6-layer MoS2 in AbA BcB CaC BcB CaC BcB stacking, sites lettered from the bottom, anions in capitals / optB86b-vdW (remark: not checked against measurements; this method probably binds layers somewhat too strongly) / binding energy per pair of adjacent layers: 25.23 meV Å⁻²
a bilayer of GaSe-type Ga2SSe (Se-Ga-Ga-S from the bottom) on PtSe2 sliding from AbC AccA to AbC BaaB stacking, sites lettered from the bottom, anions in capitals, strained to a common lattice / optB86b-vdW (remark: not checked against measurements; sensitive to the choice of valence shells) / interlayer binding energy (in AbC BaaB stacking): 20.62 meV/Å² / interlayer sliding barrier for sliding away from AbC BaaB stacking: 18.90 meV per unit cell / sliding barrier per area (out of AbC BaaB stacking): 1.597 meV/Å² / sliding energy barrier per cell from AbC AccA stacking: 16.22 meV per unit cell / peak interlayer shear stress (out of AbC BaaB stacking): 365 MPa
bilayer of GaSe-type GaInS2 (S-Ga-In-S from the bottom) on GaSe-type GaInS2 (S-In-Ga-S from the bottom) sliding from AbbA BccB to AbbA CaaC stacking, sites lettered from the bottom, anions in capitals / DFT-LDA (remark: not checked against measurements; the LDA lacks long-range dispersion) / layer-layer binding energy: 9.17 meV Å⁻²
ZrSSe over SnSe2 (Se, Zr and S planes from the bottom up) under AbC AbC-to-AbC BcA sliding, sites lettered from the bottom, anions in capitals, strained to a common lattice / rev-vdW-DF2 (remark: not checked against measurements; sensitive to the choice of valence shells) / interlayer binding energy for AbC AbC stacking: 19.41 meV Å⁻² / barrier for layer sliding away from the AbC AbC registry: 27.63 meV per unit cell / area-normalized sliding barrier from AbC AbC stacking: 2.243 meV Å⁻² / ΔE_slide out of AbC BcA stacking: 6.89 meV per unit cell / peak sliding shear stress from the AbC AbC stacking configuration: 429 MPa
3-layer GaSe with AbbA BccB AbbA stacking, sites lettered from the bottom, anions in capitals / optB86b-vdW (remark: not checked against measurements; sensitive to the choice of valence shells) / binding energy per pair of adjacent layers: 18.71 meV Å⁻²
parallel bilayer heterojunction with GaS beneath MgCl2 sliding into the AbbA CaB state from the AbbA BcA state, sites lettered from the bottom, anions in capitals, strained to a common lattice / DFT-LDA (remark: not checked against measurements; the LDA lacks long-range dispersion) / interlayer binding energy (in AbbA BcA stacking): 7.19 meV/Å²
a bilayer of PtSSe (Se-Pt-S from the bottom) on H-MoTe2 sliding from AbA BcA to AbA CaB stacking, sites lettered from the bottom, anions in capitals, strained to a common lattice / optB86b-vdW (remark: not checked against measurements; sensitive to the choice of valence shells) / interlayer binding energy (in AbA BcA stacking): 23.60 meV/Å² / sliding barrier (out of AbA BcA stacking): 23.29 meV per unit cell / sliding barrier per area (out of AbA BcA stacking): 2.112 meV/Å² / sliding energy barrier from AbA CaB stacking: 20.51 meV per unit cell / peak interlayer shear stress (out of AbA BcA stacking): 521 MPa
AbBcBbA BcCaCcB → AbBcBbA CaAbAaC interlayer slide in parallel bilayer MoGe2N4, sites lettered from the bottom, anions in capitals / rev-vdW-DF2 (remark: not checked against measurements; this method probably binds layers somewhat too strongly) / layer-layer binding energy: 20.96 meV Å⁻² / barrier height along the sliding path: 14.12 meV per unit cell / activation energy per unit area for layer sliding: 1.799 meV Å⁻²
few-layer WS2 (N = 4, stacking order AbA BcB CbC BcB), sites lettered from the bottom, anions in capitals / rev-vdW-DF2 (remark: not checked against measurements; this method probably binds layers somewhat too strongly) / binding energy per pair of adjacent layers: 22.73 meV Å⁻²
bilayer of MoSiGeN4 (N-Si-N-Mo-N-Ge-N from the bottom) on WSi2N4 sliding from AbBcBbA BaAcAaB to AbBcBbA CbBaBbC stacking, sites lettered from the bottom, anions in capitals, strained to a common lattice / optB86b-vdW (remark: not checked against measurements; this method probably binds layers somewhat too strongly) / interlayer binding energy (in AbBcBbA BaAcAaB stacking): 29.97 meV/Å² / sliding barrier (out of AbBcBbA BaAcAaB stacking): 43.44 meV per unit cell / sliding barrier per area (out of AbBcBbA BaAcAaB stacking): 5.844 meV/Å² / sliding barrier (out of AbBcBbA CbBaBbC stacking): 0.56 meV per unit cell
6-layer stack of BN in Ab Bc Ab Ca Bc Ca stacking, sites lettered from the bottom, anions in capitals / optB86b-vdW (remark: not checked against measurements; this method probably binds layers somewhat too strongly) / binding energy per pair of adjacent layers: 25.66 meV Å⁻²
HfSSe (S-Hf-Se from the bottom) on ZrS2 bilayer sliding from AbC AcB to AbC BaC stacking, sites lettered from the bottom, anions in capitals, strained to a common lattice / rev-vdW-DF2 (remark: not checked against measurements; sensitive to the choice of valence shells) / layer–layer binding energy per unit area, AbC AcB stacked: 17.82 meV Å⁻² / sliding energy barrier per unit cell out of AbC AcB stacking: 12.50 meV per unit cell / sliding barrier per unit area out of AbC AcB stacking: 1.073 meV Å⁻² / sliding energy barrier per unit cell out of AbC BaC stacking: 11.19 meV per unit cell / peak shear stress τ_max, sliding from the AbC AcB stacking: 251 MPa